Calculations on Cs2LiP (Cmcm) with r²SCAN+rVV10 yield an electron effective mass m* of 0.27 m₀. With r²SCAN, we obtain for Y₃RhIr₂InSn₂ (Amm2) a worst-axis ρ_0λ of 21.5 ×10⁻¹⁶ Ω m². Calculations on CaPdGa₂ intermetallic (Cmcm) with r²SCAN yield a bulk modulus B_0 of 68 GPa. Calculations on manganese iron carbide (Mn₃Fe₉C₄) (P1) with r²SCAN yield a magnetic polarization J of 2.16 T and a spin polarization at the Fermi level of -18 %. With r²SCAN+rVV10, we obtain for C₆H₄BO₂Br (C2/c) a mean net atomic charge of C from Bader analysis of 0.14 e, a mean net atomic charge of H from Bader analysis of 0.08 e, a mean net atomic charge of B from Bader analysis of 2.20 e, a mean net atomic charge of O from Bader analysis of -1.37 e and a mean net atomic charge of Br from Bader analysis of -0.63 e. With r²SCAN, we obtain for hafnium gallium antimonide (Hf₆GaSb₂) (P-62m) a shear modulus μ of 66.6 GPa, an E of 170 GPa, a Poisson coefficient of 0.28, a density ρ of 12.1 g/cm3, a bulk modulus of 127 GPa and a universal anisotropy factor A_U of 0.16. With r²SCAN+U, we obtain for Mn₂VO₃(PO₄) (Cm) a bulk-to-shear modulus ratio of 2.58, a longitudinal acoustic velocity of 6.10 km s⁻¹, a transverse acoustic velocity of 3.09 km s⁻¹, a v_m of 3.46 km s⁻¹, a Debye temperature (Θ_D) of 449 K and a minimum lattice contribution to the thermal conductivity of 1.3 W m-1 K-1. Calculations on K₃EuGe₃O₈(OH)₂ (Pnma) with r²SCAN yield an electron DOS effective mass of 7.2 m₀, an effective density of states in the conduction band at 300 K of 4.9e+20 cm^-3, an energy separation to the next conduction band of the same spin of 0.00 eV, an E_CBM(opposite spin) − E_CBM of 2.90 eV, a hole effective mass of 12 m₀ and a hole density-of-states effective mass of 8.8 m₀. Calculations on Mo₂RhPt intermetallic (Pmm2) with r²SCAN yield a Mo 4d electron count per atom (filled states) of 5.2, an occupied Mo 4d band center relative to the Fermi level of -2.69 eV, a Rh 4d electron count per atom (filled states) of 8.1, an occupied Rh 4d band center relative to the Fermi level of -3.09 eV, a Pt 5d electron count per atom (filled states) of 8.7 and an occupied Pt 5d band center relative to the Fermi level of -4.51 eV. With r²SCAN, we obtain for Ca₂PdAg₃ intermetallic (Cm) a shortest Pd–Ag distance of 2.67 angstrom, a first-neighbor distance r(Ag–Ag) of 2.72 angstrom, a shortest Ca–Pd distance of 3.07 angstrom and a shortest Ca–Ag distance of 3.10 angstrom. With r²SCAN, we obtain for GdNi12B6 (R-3m) an elastic tensor component C11 of 356 GPa, an elastic tensor component C12 of 148 GPa, an elastic tensor component C13 of 138 GPa, an elastic tensor component C33 of 353 GPa, an elastic tensor component C44 of 112 GPa and an elastic tensor component C14 of -20.9 GPa. With r²SCAN+rVV10, we obtain for C4H12AlLi (P21/c) a valence-band hole effective mass at an angle of 7° to a of 19 m₀, a hole effective mass along [010] of 23 m₀ and an effective mass of holes at 7° to the ab-plane normal of 26 m₀. Calculations on ScMgSn intermetallic (I4/mmm) with r²SCAN yield a bulk modulus B_0 of 65 GPa. Calculations on La₂RhIrSn₄ intermetallic (Amm2) with r²SCAN yield a worst-axis ρ_0λ of 57.3 ×10⁻¹⁶ Ω m². Calculations on HoPdSn (P-62m) with r²SCAN yield an electric field gradient V_zz at Sn of 9.18 ×10²¹ V/m² and an electric field gradient asymmetry η at the tin nucleus of 0.58. Calculations on calcium yttrium oxide (CaY₂O₄) (Fd-3m) with GW (G0W0@r²SCAN) yield a theoretical lowest direct bandgap of 6.57 eV, a quasiparticle residue at the top of the valence band of 0.77, a Z factor at the conduction band edge of 0.85, a theoretical energy gap including spin-orbit interaction of 6.47 eV and a theoretical E_g^dir (with SOC) of 6.56 eV.